{"compound": "amorphous HfO2 film surface with an areal OH density of 6.7/nm²", "system": "reaction [C6H6N]* + HfCp(OMe)3 → OMe* + [C6H6N]Hf(C5H5)(OMe)2 (HfCp(OMe)3 = (cyclopentadienyl)trimethoxohafnium) at a full inhibitor layer of aniline (bound by aniline + OH* → C6H6N* + H2O; 4.2 per nm²), 1.19 nm² cell, gas at 10 Pa", "method": "transition-state theory on rev-vdW-DF2//r²SCAN+rVV10", "remark": "not checked against measurements; one patch of a glass that a learned potential made; with estimated vibrations", "log10 of net reaction events per site per second at 150 °C, disregarding competing reactions": -22.4, "log10 of net reaction events per site per second at 250 °C, disregarding competing reactions": -19.5, "log10 of net reaction events per site per second at 350 °C, disregarding competing reactions": -17.4}
{"compound": "bare c-TaN(100) (distorted)", "system": "MoCl5 adsorbed, 1.54 nm² cell", "method": "r²SCAN+rVV10", "remark": "not checked against measurements; a structure isn't fully relaxed; includes a rearrangement of the surface; the ideal slab's distortion is peculiar to this cell", "molecular adsorption energy, E(surface + molecule) − E(surface) − E(molecule) [eV]": -8.25}
{"compound": "dimerized Si(100)-(2×1) slab bearing one OH per dimer along one side of the row and one H per dimer along the other", "system": "reaction Si-H* + Ru(tmm)(CO)3 → Si-Ru(CO)3(tmm·H)* (Ru(tmm)(CO)3 = tricarbonyl(trimethylenemethane)ruthenium) at a full inhibitor layer of (dimethylamino)trimethylsilane (bound by SiMe3(NMe2) + H* → SiC3H9* + C2H7N; 3.4 per nm²), 1.18 nm² cell", "method": "HSE06-D3(BJ)//r²SCAN+rVV10", "remark": "not checked against measurements; a surface atom is drawn up, over an unknown barrier; an electron may have moved between the precursor and the surface; from a constrained structure, not a true saddle; its electronic state is in doubt; other bonds change too", "apparent activation energy relative to the separated reactants [eV]": 6.23, "Ea from the adsorbed state [eV]": 6.65, "change in transition-state energy on inhibition, inhibited minus uninhibited, most favourable site on each surface [eV]": 5.16}
{"compound": "amorphous WO3 with an OH density of 4.1 nm⁻², as a model of native W oxide", "system": "reaction C4H10O3P* + H* → BuPO3H2 at a full inhibitor layer of butylphosphonic acid (bound by BuPO3H2 + OH* → PC4H10O3* + H2O; 1.4 per nm²), 1.46 nm² cell", "method": "optB88-vdW//r²SCAN+rVV10", "remark": "r2SCAN+rVV10 missed its lab check on layers' densities and losses; one patch of a glass that a learned potential made; the reference surface relaxed to a lower form", "activation barrier [eV]": 0.16, "reaction energy with products adsorbed [eV]": 0.14, "ΔE_rxn to the separated products [eV]": 2.67, "desorption energy of the gaseous by-product [eV]": 2.53}
{"compound": "amorphous Al2O3 with 7.2 OH per nm²", "system": "reaction Mo(CO)6 → Mo(CO)5* + CO at a full inhibitor layer of octylphosphonic acid (bound by OctPO3H2 → OctPO3H2*; 4.5 per nm²), less one molecule per cell,, 1.11 nm² cell", "method": "rev-vdW-DF2//r²SCAN+rVV10", "remark": "not checked against measurements; one patch of a glass that a learned potential made; the reference layer relaxed to a lower form; the slab has a lower form", "reaction energy from the separated reactants to the adsorbed products [eV]": 1.53}
{"compound": "bare TiN(100)", "system": "reaction [C4H9S]* + Mo(MeCp)(CO)2(NO) → [C4H9S]Mo(MeCp)(CO)(NO)* + CO (Mo(MeCp)(CO)2(NO) = dicarbonyl(methylcyclopentadienyl)(nitrosyl)molybdenum) at a full inhibitor layer of butanethiol (bound by BuSH → C4H9S* + ½ H2; 5.6 per nm²), 1.78 nm² cell, gas at 10 Pa", "method": "transition-state theory on r²SCAN+rVV10", "remark": "not checked against measurements; from a constrained structure, not a true saddle; the reference layer relaxed to a lower form; with estimated vibrations", "Ea(from adsorbed state, 250 °C) in the Arrhenius rate law [eV]": 4.13, "lg(A/s⁻¹) for the forward reaction of the adsorbed reactant, T = 250 °C": 10.5, "log10 of the first-order rate constant for reaction of the adsorbed species, in s⁻¹, at 250 °C": -29.3}
{"compound": "W(110) (clean surface)", "system": "bis(acetylacetonato)dioxomolybdenum adsorbed on a full inhibitor layer of (dimethylamino)trimethylsilane (bound by SiMe3(NMe2) → SiC5H14N* + ½ H2; 2.0 per nm²), 1.48 nm² cell, gas at 10 Pa", "method": "transition-state theory on optB88-vdW//r²SCAN+rVV10", "remark": "not checked against measurements; the inhibitors move aside, over an unknown barrier; with estimated vibrations", "base-10 logarithm of the equilibrium fractional coverage of the intact adsorbate at 250 °C, without reactions": 0.0}
{"compound": "α-cristobalite SiO2(101) with 4.9 single silanols per nm²", "system": "HfCl4 adsorbed on a full inhibitor layer of (dimethylamino)trimethylsilane (bound by SiMe3(NMe2) + H* → SiC3H9* + C2H7N; 2.5 per nm²), less one molecule per cell,, 1.63 nm² cell", "method": "transition-state theory on ωB97M-V//r²SCAN+rVV10", "remark": "not checked against measurements; with estimated vibrations", "activation energy for molecular desorption from the Arrhenius equation at 250 °C [eV]": 1.23, "log10 of the molecular desorption rate constant in s⁻¹ at 150 °C": 3.4, "log10 of the molecular desorption rate constant in s⁻¹ at 250 °C": 6.3, "log10 of the molecular desorption rate constant in s⁻¹ at 350 °C": 8.2}
{"compound": "O-precovered Ru(0001) (θ = 0.25 ML, hcp hollows, 2×2 structure)", "system": "tetrakis(dimethylamido)hafnium adsorbed on a full inhibitor layer of (dimethylamino)trimethylsilane (bound by SiMe3(NMe2) → SiC3H9* + C2H6N*; 1.1 per nm²), less one molecule per cell,, 1.76 nm² cell", "method": "transition-state theory on rev-vdW-DF2//r²SCAN+rVV10", "remark": "not checked against measurements; with estimated vibrations", "activation energy for molecular desorption from the Arrhenius equation at 250 °C [eV]": 2.35, "log10 of the molecular desorption rate constant in s⁻¹ at 150 °C": -5.6, "log10 of the molecular desorption rate constant in s⁻¹ at 250 °C": -0.2, "log10 of the molecular desorption rate constant in s⁻¹ at 350 °C": 3.4}
{"compound": "Cu(111) (clean surface)", "system": "reaction Mo(PhEt)2 → MoC8H10* + C8H10* (Mo(PhEt)2 = bis(ethylbenzene)molybdenum), 1.48 nm² cell", "method": "r²SCAN+rVV10", "remark": "not checked against measurements; a structure isn't fully relaxed", "ΔEr for forming the adsorbed products from the non-interacting reactants, with the surface annealed [eV]": -1.63}
{"compound": "hydroxylated monoclinic ZrO2(-111), with 4.5 bridging OH per nm², carrying the product of Mo(PhEt)2 → Mo(PhEt)* + PhEt", "system": "H2 adsorbed, 1.33 nm² cell, gas at 10 Pa", "method": "transition-state theory on r²SCAN+rVV10", "remark": "not checked against measurements; the precursor's own reaction is doubtful", "base-10 logarithm of the equilibrium fractional coverage of the intact adsorbate at 250 °C, without reactions": -7.6}
{"compound": "hydroxylated rutile SnO2(110) (4.7 terminal and 4.7 bridging OH per nm²)", "system": "MoCl5 adsorbed on a full inhibitor layer of (dimethylamino)trimethylsilane (bound by SiMe3(NMe2) + H* → SiC3H9* + C2H7N; 2.3 per nm²), 1.29 nm² cell", "method": "r²SCAN+rVV10", "remark": "not checked against measurements; sensitive to the slab's thickness", "molecular adsorption energy, E(surface + molecule) − E(surface) − E(molecule) [eV]": -0.40}
{"compound": "bare Ru(0001) vs. a-SiO2 (4.1 OH/nm²)", "system": "initial uptake of bis(1-dimethylamino-2-propoxo)nickel with no inhibitor, precursor at 10 Pa", "method": "transition-state theory on r²SCAN+rVV10 (no better than guessing on published processes)", "remark": "this method missed its lab check on sticking probabilities; first steps on ideal surfaces, not a film's selectivity; one patch of a glass that a learned potential made; the slab has a lower form; this approach missed its lab check on selectivity; uptake on Ru(0001) may be too high", "log10 of the ratio of the uptake rate on Ru(0001) to that on SiO2 at 150 °C": 0.0, "log10 of the ratio of the uptake rate on Ru(0001) to that on SiO2 at 250 °C": 0.0, "log10 of the ratio of the uptake rate on Ru(0001) to that on SiO2 at 350 °C": 0.0}
{"compound": "disordered RuO2 layer on Ru(0001), with 3.8 OH per nm² (a model of ruthenium's native oxide)", "system": "reaction C5H7O2* + H* → Hacac at a full inhibitor layer of acetylacetone (enol) (bound by Hacac + OH* → C5H7O2* + H2O; 2.5 per nm²), 1.57 nm² cell", "method": "r²SCAN+rVV10", "remark": "a structure isn't fully relaxed; its electronic state is in doubt; one patch of a glass that a learned potential made; other bonds change too", "dTS(H–O) of the bond formed in the reaction [Å]": 1.22, "dTS(O–H) of the bond cleaved in the reaction [Å]": 1.20, "smallest of the 3 scissile oxygen–ruthenium bond distances at the transition state [Å]": 2.14, "longest of the 3 scissile O–Ru bond lengths in the TS geometry [Å]": 3.58, "minimum possible magnitude of the transition state's imaginary frequency [cm-1]": 983, "zero-point energy (ZPE) correction to the activation barrier [eV]": -0.18}
{"compound": "clean β-Mo2N-type tetragonal W2N(001)", "system": "inhibitor layer of (dimethylamino)trimethylsilane (bound by SiMe3(NMe2) → SiC5H14N* + ½ H2), 1.46 nm² cell", "method": "optB88-vdW//r²SCAN+rVV10", "remark": "r2SCAN+rVV10 missed its lab check on layers' densities and losses; its electronic state is in doubt; the slab has a lower form", "saturation density of molecules, until sites are exhausted or further molecules bind over 1.3 eV more weakly than the first [molecules per nm²]": 2.7}
{"compound": "Mo(110) (clean surface)", "system": "reaction [C6H6N]* + MoF6 → F* + [C6H6N]MoF5* at a full inhibitor layer of aniline (bound by aniline → C6H6N* + ½ H2; 2.6 per nm²), 1.54 nm² cell", "method": "optB88-vdW//r²SCAN+rVV10", "remark": "not checked against measurements", "apparent activation energy relative to the separated reactants [eV]": -1.15, "reaction energy from the separated reactants to the adsorbed products [eV]": -1.51}